Computed values

Ag3TiS4 (P-43m) was studied in r2SCAN+rVV10, where its absorption cross section per unit volume of a small sphere in water from 400 to 700 nm equals 3.7 μm²/μm³ and its absorption cross section per unit volume of a small sphere in water from 700 to 1350 nm equals 3.0 μm²/μm³.

NpNiSi3 (I4mm) was studied in DFT (r2SCAN), where its magnetic moment on the neptunium atom equals 3.59 Bohr magnetons and its magnetic moment on the nickel atom equals 0.06 Bohr magnetons.

Within r2SCAN+rVV10, YMg2Sb2 (P-3m1) is found to have a R at λ = 450 nm of 34 %, a R at λ = 550 nm of 38 %, a R at λ = 633 nm of 31 % and a R at λ = 650 nm of 29 %.

Within r2SCAN+U, Pb2Mn2O5 (Pnma) is found to have a calculated aV (lowest direct gap) of -0.95 eV, a relative change in magnetic moment per unit volumetric strain, (dM/M)/(dV/V) of 0.13 and a K of 87.0 GPa.

C12H10Cl2N2 (P21/c) was studied in r2SCAN+rVV10 shifted to the HSE06 gap, where its absorption threshold for vertical transitions at α = 1 μm⁻¹ equals 4.03 eV, its calculated excess of the optical onset over the energy gap equals 0.00 eV, its absorption threshold for vertical transitions at α = 10 μm⁻¹ equals 4.07 eV, its direct-transition absorption coefficient α(589 nm) equals 0.00 per μm and its ideal PCE at 0.5 μm absorber thickness (direct transitions only) equals 0.0 %.

Ba8PdAgAu2 (P2/m) was studied in DFT (r2SCAN), where its barium 5p occupation number per atom equals 6.0, its occupied Ba 5p band center relative to the Fermi level equals -14.63 eV, its palladium 4d occupation number per atom equals 9.7, its occupied Pd 4d band center relative to the Fermi level equals -2.98 eV, its silver 4d occupation number per atom equals 9.9 and its occupied Ag 4d band center relative to the Fermi level equals -5.23 eV.

Within DFT (r2SCAN), Mg3RhBi (Pm) is found to have a volume per atom of 21.3 A^3/atom.

Within DFT (r2SCAN), TbPS (Pnma) is found to have a 11 component of the elastic stiffness tensor in Voigt notation of 189 GPa, a 12 component of the elastic stiffness tensor in Voigt notation of 17.0 GPa, a 13 component of the elastic stiffness tensor in Voigt notation of 50.8 GPa, a 22 component of the elastic stiffness tensor in Voigt notation of 216 GPa, a 23 component of the elastic stiffness tensor in Voigt notation of 41.6 GPa and a 33 component of the elastic stiffness tensor in Voigt notation of 165 GPa.

CoBe2 (Cmcm) was studied in DFT (r2SCAN), where its NN Be–Be separation equals 2.19 Å and its minimum cobalt–beryllium bond distance d_min equals 2.20 Å.

Ba2MnSbSe5 (Cmc21) was studied in r2SCAN+rVV10, where its antimony 5p occupation number per atom equals 2.4, its selenium 4p occupation number per atom equals 5.0 and its occupied Se 4p band center relative to the Fermi level equals -2.09 eV.

YPdAuIn (F-43m) was studied in DFT (r2SCAN), where its 11 component of the elastic stiffness tensor in Voigt notation equals 132 GPa, its 12 component of the elastic stiffness tensor in Voigt notation equals 94.3 GPa and its 44 component of the elastic stiffness tensor in Voigt notation equals 21.7 GPa.

Within r2SCAN+U+rVV10, HgNiCl5 (C2/c) is found to have a formation energy relative to the convex hull of 144 meV/atom, a ρ of 4.53 g/cm^3 and a ΔHf (incl. SOC) of -0.627 eV per atom.

Na2Ba6Ru2V2O17 (P63/mmc) was studied in DFT (r2SCAN), where its average spin moment per Ru atom including induced moments equals 2.81 Bohr magnetons.

Within r2SCAN with spin–orbit coupling, K2PbMnCl6 (C2/m) is found to have a magnetic anisotropy constant K of 0.015 MJ/m³ and a MCA energy of 0.027 meV per magnetic atom.

BaCoBr4 (I41/amd) was studied in hybrid DFT (HSE06), where its calculated lowest direct bandgap equals 4.36 eV.

CsCu2TaS4 (Ama2) was studied in r2SCAN+rVV10, where its cesium 5p occupation number per atom equals 6.0, its band center ε_5p − E_VBM of occupied Cs states equals -8.11 eV, its copper 3d occupation number per atom equals 9.7, its band center ε_3d − E_VBM of occupied Cu states equals -2.07 eV, its tantalum 5d occupation number per atom equals 3.9 and its sulfur 3p occupation number per atom equals 4.7.

Within r2SCAN+rVV10, CaSnSb (P4/nmm) is found to have an interband ε2 averaged over 800–2500 nm of 7.9.

Within DFT (r2SCAN), La2AgCuO2Se2 (P-4m2) is found to have a copper 3d occupation number per atom of 9.8, a band center ε_3d − E_VBM of occupied Cu states of -1.57 eV, an oxygen 2p occupation number per atom of 4.7, a band center ε_2p − E_VBM of occupied O states of -3.36 eV, a selenium 4p occupation number per atom of 4.8 and a band center ε_4p − E_VBM of occupied Se states of -2.98 eV.

Within r2SCAN+rVV10, La6BiAs3Te2 (C2/m) is found to have a DOS at EF with SOC of 0.39 per eV per atom.

Within DFT (r2SCAN), Ti2Mn3Si (P63/mmc) is found to have a titanium 3d occupation number per atom of 2.9, an occupied Ti 3d band center relative to the Fermi level of -1.61 eV, a manganese 3d occupation number per atom of 5.8, an occupied Mn 3d band center relative to the Fermi level of -2.41 eV, a silicon 3p occupation number per atom of 3.3 and an occupied Si 3p band center relative to the Fermi level of -3.78 eV.

Within hybrid DFT (HSE06), KInS2 (R-3m) is found to have a calculated band-gap energy of 2.93 eV.

Pb5SnSe6 (C2/m) was studied in r2SCAN+rVV10, where its electron effective mass at 16° from the normal to the bc plane equals 0.15 mₑ and its electron effective mass perpendicular to that direction equals 0.16 mₑ.

Within r2SCAN+rVV10, SrLaY2Se4 (P2/m) is found to have a 44 component of the elastic stiffness tensor in Voigt notation of 63.2 GPa, a 55 component of the elastic stiffness tensor in Voigt notation of 63.0 GPa, a 66 component of the elastic stiffness tensor in Voigt notation of 43.9 GPa, a 15 component of the elastic stiffness tensor in Voigt notation of -26.8 GPa, a 25 component of the elastic stiffness tensor in Voigt notation of 27.7 GPa and a 35 component of the elastic stiffness tensor in Voigt notation of -0.5 GPa.

CsAu2AsSe4 (I222) was studied in r2SCAN with spin–orbit coupling, where its spin splitting ΔEVB equals 50 meV, its linear spin-splitting coefficient for holes equals 0.32 eV Å, its energy separation of the spin-split conduction bands equals 8 meV and its k-linear conduction-band spin-splitting coefficient equals 0.13 eV Å.